First-principles data

Ti(NEtMe)4 adsorbed on bare Cu(111), not dissociated, surface concentration 0.67E14 cm-2 by rev-vdW-DF2 => shortest bond from adsorbate N to surface Cu 2.24 Å